Calculated properties

Au3AgCu2 (P4/mmm); MACE-MPA-0 (machine-learned potential); frequency of the lowest Γ-point optical mode (negative values denote imaginary frequencies) 47.99 cm^-1
InAl<sub>4</sub>BAs<sub>6</sub> (#156); SevenNet-0 (machine-learned potential); frequency of the lowest Γ-point optical mode (negative values denote imaginary frequencies) 34.24 cm^-1